Calculations on PF3(ads) → PF2(ads) + F(ads) on the Ru(0001) surface with harmonic transition-state theory on r2SCAN+rVV10//rev-vdW-DF2 (remark: the same calculation in rev-vdW-DF2 missed its lab check on barriers) yield a log10 of the forward rate constant in s⁻¹ (200 °C) of 3.1, a log10 of the forward rate constant in s⁻¹ (300 °C) of 4.8, a log10 of the forward rate constant in s⁻¹ (400 °C) of 5.9, a log10 of the backward rate constant in s⁻¹ (300 °C, per site at unit coverages) of 3.4 and a log10 of the reaction probability per collision from the gas (300 °C) of 0.0.